Calculated properties

## NpSi2 (C2/c)
DFT-LDA results
formation energy: -0.12 eV atom⁻¹

## Ru2RhNi2Al5 (R-3m)
DFT (PBEsol) results
density of states within about 0.2 eV of the Fermi energy: 0.368 states/eV per atom

## NbAu (P4/mmm)
mBEEF results
density of states within about 0.2 eV of the Fermi energy: 0.686 states/eV per atom
average Fermi velocity: 5.928 10⁵ m/s

## In4Te3 (Pnnm), -3% biaxial strain in the (100) plane
r2SCAN meta-GGA results
maximum distance from In to its first-shell neighbors: 3.485 Å
εzz (z normal to the (100) plane): 1.686 %

## L21 MnCo2Al, +0.75% biaxial strain in the (001) plane
DFT (PBEsol) results
M_orb for the most magnetic atomic species: 0.015 μ_B
strain energy: 1.060 meV per atom
mean in-plane stress σ∥ (positive = tensile): 2.033 GPa

## Mn7Ga2O6 (C2/m)
r2SCAN meta-GGA results
unit-cell parameter a: 17.38 Å
b lattice parameter: 2.961 Å
c-axis lattice parameter: 7.398 Å
density ρ: 5.599 g cm⁻³
nearest-neighbor distance averaged over all atoms: 2.073 Å
conventional-cell β: 105.0 °

## Ta2Ru5Co (P4/mmm), +1.5% biaxial strain in the (100) plane
r2SCAN meta-GGA results
density of states within about 0.2 eV of the Fermi energy: 1.099 states/eV per atom
strain energy: 6.740 meV per atom
mean in-plane stress σ∥ (positive = tensile): 4.991 GPa

## B5PAs2Sb2 (I-4m2)
DFT (PBEsol) results
average volume per atom: 14.8 Å³ per atom

## ordered TiSi0.5Ge0.5O4 (Pmma)
mBJ results
harmonic average of the effective mass of holes over crystal directions: 2.070 m_e

## In2ZrCl6 (P-31m), at 4.5 GPa
SCAN0 results
theoretical min. direct gap: 2.904 eV

## Hf5Pt4Au (P4/mmm)
PET-OMat-S (machine-learned potential) results
average volume per atom: 18.7 Å³ per atom

## ordered Al0.5In0.5CrO4 (P-3m1)
SevenNet-l3i5 (machine-learned potential) results
average volume per atom: 15.0 Å³ per atom

## PdTe2 (P-3m1), +2.25% shear strain between [0001] and [1-100]
OFR2 results
density of states within about 0.2 eV of the Fermi energy: 0.491 states/eV per atom
average Fermi velocity: 6.140 10⁵ m/s
strain energy: 0.809 meV per atom
shear stress: 0.454 GPa

## TiSSe (I212121), +1% uniaxial strain along [010]
DFT (PBEsol) results
average volume per atom: 25.7 Å³ per atom

## MnB4 (Immm)
RPA@PBEsol results
remark: doubtful: it includes the strain energy of another functional's geometry
formation energy: -0.22 eV atom⁻¹

## CeAsSb (P4/nmm)
HSE06 hybrid DFT results
modulus of rigidity (Hill average): 48.19 GPa
VRH Young's modulus: 121.4 GPa
single-crystal elastic constant C11: 156.0 GPa
single-crystal elastic constant C12: 78.77 GPa
single-crystal elastic constant C13: 40.71 GPa
single-crystal elastic constant C33: 134.7 GPa

## Al3SbO7 (R3m), on the lattice of Al3PO7
DD-r2SCANH results
theoretical min. direct gap: 4.907 eV

## ordered Ga0.4Sc0.6N (C2/m), +3% biaxial strain in the (010) plane, other dimensions held
HSE06 hybrid DFT results
theoretical min. direct gap: 2.760 eV

## BaNiSn2 (Cmcm)
DFT (PBEsol) results
lowest optical phonon frequency at Γ (imaginary shown as negative): 48.43 1/cm

## Ga2AlB2P5 (R3m), -2% uniaxial strain along [0001]
r2SCAN meta-GGA results
average Poisson strain: 0.416 %

## C4Cl3CoO4Pb (R3), on the lattice of C4Cl3CoO4Ge
rev-vdW-DF2 results
effective mass of electrons: 1.90 m_e

## KHf2PbO6 (C2/c)
MACE-MPA-0 (machine-learned potential) results
average volume per atom: 18.1 Å³ per atom

## PtPd2Ga (P4/mmm)
LAK results
theoretical energy gap: 0.00 eV

## Ba4SbTe2I (I4/mmm)
r2SCAN meta-GGA results
modulus of rigidity (Hill average): 15.99 GPa
VRH Young's modulus: 40.16 GPa
single-crystal elastic constant C11: 69.42 GPa
single-crystal elastic constant C12: 8.29 GPa
single-crystal elastic constant C13: 8.57 GPa